Computed values

crystal; system; functional; remark; quadrupole coupling C_Q of ¹¹⁵In [MHz]
amorphous InGaZnO4 (a-InGaZnO4); "In atom (bonded to 5 O; 3.15 Å from the defect) at interstitial H (charge +1; as a hydroxyl; nearest metals Ga at 2.5 Å, In at 2.7 Å, In at 2.8 Å, Ga at 3.1 Å and In at 3.1 Å)"; LAK on r²SCAN geometries; "such values missed their lab check, which had only other elements; a learned potential made the glass; the sign means little, as η is near 1"; 240